Relaxed structures from a DFT study of gaseous BMe2(CH2SiMe3); name: dimethyl(trimethylsilylmethyl)borane

They can include metastable forms and fragments. An ion may have rearranged or come apart. Learned potentials proposed many of the starting structures.

The neutral form of BMe2(CH2SiMe3) (1 B, 6 C, 17 H and 1 Si atoms, singlet), relaxed in ωB97X-D3(BJ):
25
pbc="F F F"
B -0.797 -0.937 -1.15
C 0.215 -1.19 -2.338
H -0.275 -1.771 -3.14
H 1.044 -1.829 -1.986
H 0.649 -0.282 -2.784
C -1.564 -2.175 -0.536
H -1.01 -3.125 -0.6
H -1.906 -2.024 0.499
H -2.478 -2.31 -1.148
C 0.352 -0.474 2.007
Si 0.304 0.873 0.704
C -0.102 2.511 1.518
C 1.981 0.993 -0.123
C -1.029 0.49 -0.577
H -0.63 -0.595 2.493
H 0.631 -1.446 1.571
H 1.088 -0.232 2.791
H -1.08 2.471 2.023
H -0.141 3.323 0.774
H 0.657 2.779 2.27
H 2.751 1.294 0.606
H 1.973 1.741 -0.932
H 2.289 0.03 -0.559
H -0.932 1.286 -1.334
H -1.989 0.598 -0.046

The cation of BMe2(CH2SiMe3) (1 B, 6 C, 17 H and 1 Si atoms, charge +1, doublet), relaxed in ωB97X-D3(BJ):
25
pbc="F F F"
B -0.794 -0.924 -1.057
C 0.455 -1.367 -1.857
H 0.226 -2.2 -2.538
H 1.24 -1.731 -1.171
H 0.902 -0.545 -2.437
C -2.064 -1.842 -0.8
H -1.68 -2.556 -0.043
H -2.982 -1.387 -0.41
H -2.279 -2.4 -1.725
C 0.672 -0.664 1.804
Si 0.517 0.816 0.708
C -0.14 2.324 1.574
C 1.967 1.191 -0.373
C -1.14 0.509 -0.451
H -0.268 -0.872 2.34
H 0.987 -1.573 1.27
H 1.443 -0.455 2.565
H -1.021 2.103 2.194
H -0.377 3.142 0.879
H 0.671 2.672 2.241
H 2.678 1.771 0.243
H 1.695 1.826 -1.23
H 2.496 0.301 -0.737
H -1.263 1.226 -1.279
H -1.939 0.637 0.29

The neutral form of BMe(CH2SiMe3) (1 B, 5 C, 14 H and 1 Si atoms, doublet), relaxed in ωB97X-D3(BJ):
21
pbc="F F F"
B -1.827 0.683 -0.737
C -2.481 -0.35 -1.705
H -3.162 -1.055 -1.203
H -3.11 0.225 -2.411
H -1.75 -0.92 -2.307
C 2.427 0.604 0.27
Si 0.626 0.126 0.453
C 0.406 -1.675 -0.012
C 0.072 0.402 2.218
C -0.393 1.224 -0.711
H 2.781 0.438 -0.76
H 2.582 1.667 0.514
H 3.061 0.006 0.945
H 0.665 -1.849 -1.069
H 1.056 -2.317 0.604
H -0.633 -2.006 0.139
H 0.678 -0.196 2.918
H -0.984 0.12 2.35
H 0.174 1.462 2.502
H 0.105 1.169 -1.698
H -0.293 2.241 -0.299

The cation of BMe(CH2SiMe3) (1 B, 5 C, 14 H and 1 Si atoms, charge +1, singlet), relaxed in ωB97X-D3(BJ):
21
pbc="F F F"
B -0.27 -0.478 1.859
C 0.349 0.19 3.044
H -0.11 1.185 3.188
H 0.197 -0.404 3.962
H 1.432 0.331 2.882
C -0.893 -0.765 -2.357
Si -0.073 -0.026 -0.872
C 1.763 -0.303 -0.818
C -0.538 1.748 -0.57
C -0.823 -1.051 0.656
H -1.987 -0.645 -2.322
H -0.53 -0.256 -3.265
H -0.662 -1.836 -2.46
H 2.238 0.203 -1.674
H 2.227 0.108 0.093
H 2.019 -1.372 -0.887
H -0.059 2.163 0.333
H -0.206 2.367 -1.418
H -1.628 1.879 -0.478
H -0.527 -2.103 0.506
H -1.919 -0.935 0.6

The anion of BMe(CH2SiMe3) (1 B, 5 C, 14 H and 1 Si atoms, charge -1, singlet), relaxed in ωB97X-D3(BJ):
21
pbc="F F F"
B -1.935 0.865 -0.296
C -2.576 0.072 -1.537
H -3.464 -0.547 -1.331
H -2.918 0.898 -2.2
H -1.848 -0.526 -2.139
C 2.38 -0.002 -0.23
Si 0.591 0.048 0.399
C -0.048 -1.719 0.287
C 0.68 0.56 2.206
C -0.417 1.235 -0.624
H 2.419 -0.346 -1.277
H 2.838 1.001 -0.19
H 3.001 -0.684 0.378
H -0.067 -2.06 -0.762
H 0.585 -2.412 0.868
H -1.079 -1.768 0.672
H 1.277 -0.156 2.799
H -0.338 0.617 2.618
H 1.142 1.558 2.304
H -0.107 1.137 -1.696
H -0.116 2.23 -0.251
